Calculated properties

We ran r2SCAN+rVV10 on monoclinic La₅SrP₆ (C2/m, No. 12) and found that its resistivity–mean free path product along the worst axis is 31.0 ×10⁻¹⁶ Ω m².

We ran r²SCAN on hexagonal CuNi₅ (P6̄m2, No. 187) and found that its resistivity–mean free path product along the worst axis is 19.5 ×10⁻¹⁶ Ω m².

We ran r²SCAN on monoclinic Ga₃RuBa (Cm, No. 8) and found that its resistivity–mean free path product along the worst axis is 268 ×10⁻¹⁶ Ω m².

We ran r²SCAN on tetragonal Pd₉Zr₂Ca (P4/mmm, No. 123) and found that its resistivity–mean free path product along the worst axis is 25.8 ×10⁻¹⁶ Ω m².

When Y2MnZnC (P4/mmm) is calculated with r²SCAN, the resistivity–mean free path product along the worst axis is 24.3 ×10⁻¹⁶ Ω m².

We ran r²SCAN on hexagonal Ga₃Cu₂Ca (P6/mmm, No. 191) and found that its resistivity–mean free path product along the worst axis is 13.6 ×10⁻¹⁶ Ω m².

We ran r²SCAN on orthorhombic Ni₆MoSc (Pmm2, No. 25) and found that its resistivity–mean free path product along the worst axis is 17.8 ×10⁻¹⁶ Ω m².

We ran r²SCAN on tetragonal AuPd₆Mn (P4/mmm, No. 123) and found that its resistivity–mean free path product along the worst axis is 14.2 ×10⁻¹⁶ Ω m².

We ran r²SCAN on rhombohedral AlGa₂PdSc₄ (R3̄m, No. 166) and found that its resistivity–mean free path product along the worst axis is 19.7 ×10⁻¹⁶ Ω m².

We ran r²SCAN on monoclinic PtIrLa₄ (C2/m, No. 12) and found that its resistivity–mean free path product along the worst axis is 30.0 ×10⁻¹⁶ Ω m².

We ran r²SCAN on CuMg3Sn2S8 (Imm2) and found that its resistivity–mean free path product along the worst axis is 69.2 ×10⁻¹⁶ Ω m² and its charge-current spin polarization Pj is -96 %.

We ran r²SCAN on trigonal Al₂Ga₂ScSr (P3̄m1, No. 164) and found that its resistivity–mean free path product along the worst axis is 18.4 ×10⁻¹⁶ Ω m².

We ran r²SCAN on tetragonal InRhMg₂ (I4̄m2, No. 119) and found that its resistivity–mean free path product along the worst axis is 18.1 ×10⁻¹⁶ Ω m².

When orthorhombic BiRh₂La (Pnma, No. 62) is calculated with r²SCAN, the resistivity–mean free path product along the worst axis is 27.4 ×10⁻¹⁶ Ω m².

We ran r²SCAN on trigonal Cu₂Pd₂LaCa (P3̄m1, No. 164) and found that its resistivity–mean free path product along the worst axis is 30.1 ×10⁻¹⁶ Ω m².

We ran r²SCAN on Pt2GaGe (Pmmn) and found that its resistivity–mean free path product along the worst axis is 14.7 ×10⁻¹⁶ Ω m².

When triclinic Mo₄V₅Nb₂ (P1̄, No. 2) is calculated with r²SCAN, the resistivity–mean free path product along the worst axis is 9.74 ×10⁻¹⁶ Ω m².

When Y6Bi3Sb2Se (C2/m) is calculated with r2SCAN+rVV10, the resistivity–mean free path product along the worst axis is 47.5 ×10⁻¹⁶ Ω m².

When Y4AsSe3 (I4/mmm) is calculated with r²SCAN, the resistivity–mean free path product along the worst axis is 26.9 ×10⁻¹⁶ Ω m².

We ran r²SCAN on monoclinic In₂Ni₄Y₂La (C2/m, No. 12) and found that its resistivity–mean free path product along the worst axis is 28.3 ×10⁻¹⁶ Ω m².

We ran r²SCAN on monoclinic Au₃AgPd₆ (P2₁/m, No. 11) and found that its resistivity–mean free path product along the worst axis is 18.8 ×10⁻¹⁶ Ω m².

We ran r²SCAN on monoclinic Zn₅Cu₄Ba₂ (C2/m, No. 12) and found that its resistivity–mean free path product along the worst axis is 22.5 ×10⁻¹⁶ Ω m².

We ran r²SCAN on orthorhombic SnLa₃Ge (Fmmm, No. 69) and found that its resistivity–mean free path product along the worst axis is 165 ×10⁻¹⁶ Ω m².

We ran r²SCAN on La2Au4ZnGa3 (P-4m2) and found that its resistivity–mean free path product along the worst axis is 33.1 ×10⁻¹⁶ Ω m².

We ran r²SCAN on tetragonal Ag₈Se (I4/mmm, No. 139) and found that its resistivity–mean free path product along the worst axis is 23.7 ×10⁻¹⁶ Ω m².

When orthorhombic AuAgTi₂ (Pmma, No. 51) is calculated with r²SCAN, the resistivity–mean free path product along the worst axis is 27.6 ×10⁻¹⁶ Ω m².

When rhombohedral Mo₆HoSe₈ (R3̄, No. 148) is calculated with r²SCAN, the resistivity–mean free path product along the worst axis is 105 ×10⁻¹⁶ Ω m².

When monoclinic Ga₂Ba₂Ge₂P (C2/m, No. 12) is calculated with r²SCAN, the resistivity–mean free path product along the worst axis is 142 ×10⁻¹⁶ Ω m².

When monoclinic AlGaY₄ (C2/c, No. 15) is calculated with r²SCAN, the resistivity–mean free path product along the worst axis is 41.9 ×10⁻¹⁶ Ω m² and the charge-current spin polarization Pj is -12 %.

We ran r²SCAN on tetragonal AlPt₃ (P4/mbm, No. 127) and found that its resistivity–mean free path product along the worst axis is 18.8 ×10⁻¹⁶ Ω m².

We ran r²SCAN on tetragonal Mn₂TiZr (P4/mmm, No. 123) and found that its resistivity–mean free path product along the worst axis is 8.51 ×10⁻¹⁶ Ω m² and its charge-current spin polarization Pj is 19 %.

When monoclinic RuLa₄Si (C2/c, No. 15) is calculated with r²SCAN, the resistivity–mean free path product along the worst axis is 44.9 ×10⁻¹⁶ Ω m² and the charge-current spin polarization Pj is 13 %.